Calculated properties

r2SCAN meta-GGA predicts that a sheet of Bi2Te3 has an electron affinity of 4.43 eV. r2SCAN meta-GGA predicts that a 2D sheet of ZrSe$_{2}$ (zirconium selenide) has an electron affinity of 5.11 eV. DFT (PBEsol) predicts that a 2D sheet of Sn$_{2}$PtSSe$_{5}$ (remark: doubtful) has an electron affinity of 4.72 eV. HSEsol gives a 2D sheet of GeSc$_{2}$SeTe$_{3}$ (biaxial in-plane strain ε = +0.5%) (remark: doubtful) an electron affinity of 4.56 eV.